LC-ωPBE-D3(BJ)/SMD//B3LYP-D4 gives the aqueous cleavage of the Si-O bond of SiF2-O in the ring SiF2O(SiH2O)2 (a cluster model of strained SiO2) by acid hydrolysis with H3O⁺ (3 further explicit waters, etchant at 1 mol/L, associative path) (remark: this method missed its lab check; in ωB97M-V/SMD it lies below a neighboring minimum, so is no barrier from that side; probably too high, as the hydronium must stay beside the bond) a Gibbs energy of the first transition state relative to the separated reactants (Si-O forms, 25 °C) of 71.8 kJ/mol and a Gibbs energy of the third transition state relative to the separated reactants (Si-O breaks and H transfer, 25 °C) of 66.3 kJ/mol.
ωB97M-V/C-PCM//B3LYP-D4 predicts that the aqueous cleavage of the Si-Cl bond of Si(SiH3)3-Cl (a cluster model of silicon after a halogen's etch) by F⁻ (2 further explicit waters, etchant at 1 mol/L, associative path) (remark: this method missed its lab check; no saddle was found, so a constrained structure stands in for it; in ωB97M-V/SMD it lies below a neighboring minimum, so is no barrier from that side) has a Gibbs energy of the first transition state relative to the separated reactants (Si-F forms, 25 °C) of 28.5 kJ/mol.
LC-ωPBE-D3(BJ)/SMD//B3LYP-D4 predicts that the aqueous cleavage of the Ge-Si bond of Ge(OSiH3)2(SiH3)-SiH3 (a cluster model of SiGe under its native oxide) by HF (1 M etchant, 3 more waters treated explicitly, associative channel) (remark: this method missed its lab check; in ωB97M-V/SMD it lies below a neighboring minimum, so is no barrier from that side) has a Gibbs energy of the first transition state relative to the separated reactants (Ge-F forms and 2 H transfers, 25 °C) of 42.1 kJ/mol.
ωB97M-V/C-PCM//B3LYP-D4 gives aqueous Ge-O scission with H2O2 as the etching species (no O-O cleavage, Ge(OH)3-OGe(OH)3 cluster for GeO2) (1 M etchant, 3 more waters treated explicitly, associative channel) (remark: this method missed its lab check; in ωB97M-V/SMD it lies below a neighboring minimum, so is no barrier from that side) a Gibbs energy of the first transition state relative to the separated reactants (Ge-O forms and H transfer, 25 °C) of 38.8 kJ/mol and a Gibbs energy of the second transition state relative to the separated reactants (H transfer, 25 °C) of 43.9 kJ/mol.
ωB97M-V/SMD//B3LYP-D4 gives the aqueous cleavage of the Ge-Si bond of GeF3-SiH3 (a cluster model of SiGe) by OH⁻ (3 further explicit waters, etchant at 1 mol/L, associative path) (remark: this method missed its lab check; no saddle was found, so a constrained structure stands in for it; in ωB97M-V/SMD it lies below a neighboring minimum, so is no barrier from that side) a Gibbs energy of the first transition state relative to the separated reactants (Ge-O forms and H transfer, 25 °C) of 30.0 kJ/mol.
PBE0-D3(BJ)/SMD//B3LYP-D4 gives water attack on cluster-modeled SiO2 (Si(OH)3-OSiH3) with Si-O bond rupture in aqueous solution (neat H₂O, associative path, 3 added explicit H₂O) (remark: this method missed its lab check; in ωB97M-V/SMD it lies below a neighboring minimum, so is no barrier from that side) a Gibbs energy of the first transition state relative to the separated reactants (Si-O forms, 25 °C) of 56.3 kJ/mol, a Gibbs energy of the second transition state relative to the separated reactants (2 H transfers, 25 °C) of 75.1 kJ/mol and a Gibbs energy of the third transition state relative to the separated reactants (H transfer, 25 °C) of 75.4 kJ/mol.
r²SCAN-D4/SMD//B3LYP-D4 gives the aqueous-phase oxidation of SiH3-GeH3 (a model cluster for SiGe) with H2O2 at the Si-Ge bond (1 M etchant, +3 explicit H2O, multi-step oxidation) (remark: this method missed its lab check; in ωB97M-V/SMD it lies below a neighboring minimum, so is no barrier from that side) a Gibbs energy of the first transition state relative to the separated reactants (Si-O forms and 2 H transfers, 25 °C) of 81.4 kJ/mol.
LC-ωPBE-D3(BJ)/SMD//B3LYP-D4 predicts that the aqueous cleavage of the Si-F bond of Si(OH)F2-F by water (helped by HF) (3 further explicit waters, etchant at 1 mol/L, associative path) (remark: this method missed its lab check; in ωB97M-V/SMD it lies below a neighboring minimum, so is no barrier from that side) has a Gibbs energy of the first transition state relative to the separated reactants (Si-O forms, 25 °C) of 34.6 kJ/mol and a Gibbs energy of the second transition state relative to the separated reactants (H transfer, 25 °C) of 8.2 kJ/mol.
PBE0-D3(BJ)/SMD//B3LYP-D4 predicts that the aqueous oxidation of the Si-Si bond of SiHF-Si on an edge of a ten-atom cage cut from silicon and capped with H, as on a (100) face (a cluster model of silicon) by HO2⁻ (3 further explicit waters, etchant at 1 mol/L, multistep oxidation) (remark: this method missed its lab check; no saddle was found, so a constrained structure stands in for it) has a Gibbs energy of the first transition state relative to the separated reactants (Si-O forms, 25 °C) of 26.7 kJ/mol.
LC-ωPBE-D3(BJ)/SMD//B3LYP-D4 gives the solution-phase Si-Si bond oxidation of SiH2(OH)-Si(OH)3 (Si cluster model, oxidizer: H2O2, solvent: water) (1 M etchant, +3 explicit H2O, multi-step oxidation) (remark: this method missed its lab check; in ωB97M-V/SMD it lies below a neighboring minimum, so is no barrier from that side) a Gibbs energy of the first transition state relative to the separated reactants (Si-O forms and 2 H transfers, 25 °C) of 74.2 kJ/mol.
LC-ωPBE-D3(BJ)/SMD//B3LYP-D4 gives the aqueous cleavage of the Si-O bond of SiF3-OSi(NH2)3 (a cluster model of silicon oxynitride) by OH⁻ (3 further explicit waters, etchant at 1 mol/L, associative path) (remark: this method missed its lab check; no saddle was found, so a constrained structure stands in for it) a Gibbs energy of the first transition state relative to the separated reactants (Si-O forms, 25 °C) of 44.4 kJ/mol.
LC-ωPBE-D3(BJ)/SMD//B3LYP-D4 predicts that the aqueous cleavage of the Si-O bond of Si(OH)3-OSi(OH)3 (a cluster model of SiO2) by water (helped by H2SO4) (3 further explicit waters, etchant at 1 mol/L, its parts already together, associative path) (remark: this method missed its lab check; in ωB97M-V/SMD it lies below a neighboring minimum, so is no barrier from that side) has a Gibbs energy of the first transition state relative to the separated reactants (Si-O forms, 25 °C) of 56.3 kJ/mol.
ωB97M-V/SMD//B3LYP-D4 gives the aqueous cleavage of the Si-Si bond of SiH-Si at a corner of a ten-atom cage cut from silicon and capped with H, as on a (111) face (a cluster model of silicon) by water (3 further explicit waters, in pure water, associative path) (remark: this method missed its lab check; in ωB97M-V/SMD it lies below a neighboring minimum, so is no barrier from that side) a Gibbs energy of the first transition state relative to the separated reactants (Si-O forms and 2 H transfers, 25 °C) of 116.2 kJ/mol and a Gibbs energy of the third transition state relative to the separated reactants (2 H transfers, 25 °C) of 128.2 kJ/mol.
PBE0-D3(BJ)/SMD//B3LYP-D4 predicts that the aqueous oxidation of the Si-Si bond of SiH(OH)-Si on an edge of a ten-atom cage cut from silicon and capped with H, as on a (100) face (a cluster model of silicon) by H2O2 (3 further explicit waters, etchant at 1 mol/L, multistep oxidation) (remark: this method missed its lab check; in ωB97M-V/SMD it lies below a neighboring minimum, so is no barrier from that side) has a Gibbs energy of the first transition state relative to the separated reactants (Si-O forms and H transfer, 25 °C) of 68.6 kJ/mol.
ωB97M-V/SMD//B3LYP-D4 predicts that the aqueous cleavage of the Si-O bond of Si(OH)3-OSi(OH)3 (a cluster model of SiO2) by water (3 further explicit waters, in pure water, associative path) (remark: this method missed its lab check; in ωB97M-V/SMD it lies below a neighboring minimum, so is no barrier from that side) has a Gibbs energy of the first transition state relative to the separated reactants (Si-O forms and 2 H transfers, 25 °C) of 76.8 kJ/mol and a Gibbs energy of the second transition state relative to the separated reactants (Si-O breaks and H transfer, 25 °C) of 76.8 kJ/mol.
LC-ωPBE-D3(BJ)/SMD//B3LYP-D4 predicts that Si–H bond cleavage in SiHF2-H by HF2⁻ in aqueous solution (1 M etchant, 3 more waters treated explicitly, associative channel) (remark: this method missed its lab check; no saddle was found, so a constrained structure stands in for it; in ωB97M-V/SMD it lies below a neighboring minimum, so is no barrier from that side) has a Gibbs energy of the first transition state relative to the separated reactants (Si-F forms, 25 °C) of 27.0 kJ/mol.